First-principles data

Hf2Si3C5 (I-4m2) was studied in DFT (r2SCAN), where its density of states within about 0.2 eV of the Fermi energy equals 0.051 states/eV per atom.
A two-dimensional (2D) nanosheet of MoS2Se2Ta (+4% uniaxial strain along the shortest lattice vector, other dimensions fixed) was studied in DFT (r2SCAN), where its density of states within about 0.2 eV of the Fermi energy equals 0.409 states/eV per atom, its strain energy per atom equals 17.65 meV/atom and its uniaxial membrane stress (negative in compression) equals 4.254 N/m.
Within DFT-PBEsol, hexagonal Bi2Mn6P (P-62m, hexagonal) (magnetic moments reversed on every other (0001) plane) is found to have a density of states within about 0.2 eV of the Fermi energy of 1.060 states/eV per atom, a spin polarization around the Fermi energy of -16.57 %, a maximum atom-resolved spin moment of 3.074 μ_B and a ΔE vs. FM start of 120.1 meV per Mn atom.
TaMo2 (Fd-3m) (on the lattice of TaV2) was studied in SCAN, where its density of states within about 0.2 eV of the Fermi energy equals 1.018 states/eV per atom.
Within SCAN+rVV10, monoclinic ordered Ta0.5Nb0.5Co (P21/m, monoclinic) is found to have a density of states within about 0.2 eV of the Fermi energy of 0.495 states/eV per atom.
hexagonal calcium iridate (P6322, hexagonal) ((0001) in-plane biaxial strain of +1.5%, no out-of-plane cell relaxation) was studied in DFT (r2SCAN), where its density of states within about 0.2 eV of the Fermi energy equals 0.559 states/eV per atom, its strain energy per atom equals 4.325 meV/atom and its mean biaxial stress (tension positive) equals 3.190 GPa.
Within DFT (LDA), TiAu4 (I4/m) (-1% biaxial strain in the (001) plane) (remark: doubtful: the average over energy may be far from the value at the Fermi level itself, and can even change the other way) is found to have a density of states within about 0.2 eV of the Fermi energy of 0.730 states/eV per atom.
orthorhombic HfNZr2 (Immm, orthorhombic) (-1.5% (001) biaxial strain) was studied in TM, where its density of states within about 0.2 eV of the Fermi energy equals 0.569 states/eV per atom and its Fermi velocity averaged over the Fermi surface equals 3.661 10⁵ m/s.
HfAu2 (I4/mmm) (at 9 GPa) was studied in DFT-PBEsol, where its density of states within about 0.2 eV of the Fermi energy equals 0.448 states/eV per atom and its Fermi velocity averaged over the Fermi surface equals 2.992 10⁵ m/s.
Within TM, orthorhombic copper cadmium tin selenide (Pmm2, orthorhombic) is found to have a density of states within about 0.2 eV of the Fermi energy of 0.076 states/eV per atom.
Within TPSS, cubic niobium (Fd-3m, cubic) is found to have a density of states within about 0.2 eV of the Fermi energy of 1.012 states/eV per atom and a ΔE vs. BCC of 179.2 meV/atom.
cubic KP6 (Pm-3m, cubic) was studied in N12 (remark: doubtful), where its density of states within about 0.2 eV of the Fermi energy equals 0.410 states/eV per atom.
cubic Cu2LuMg (Fm-3m, cubic) was studied in r2SCAN-L, where its density of states within about 0.2 eV of the Fermi energy equals 0.661 states/eV per atom and its Fermi velocity averaged over the Fermi surface equals 5.468 10⁵ m/s.
Within DFT (LDA), PdCo2NiGe4 (Pm) is found to have a density of states within about 0.2 eV of the Fermi energy of 0.384 states/eV per atom.
Within WC, AlB2-type tantalum diboride is found to have a density of states within about 0.2 eV of the Fermi energy of 0.336 states/eV per atom and a Fermi velocity averaged over the Fermi surface of 8.735 10⁵ m/s.
La2Ag3Al4Ge (P-4m2) was studied in HSEsol+SOC, where its density of states within about 0.2 eV of the Fermi energy equals 0.329 states/eV per atom.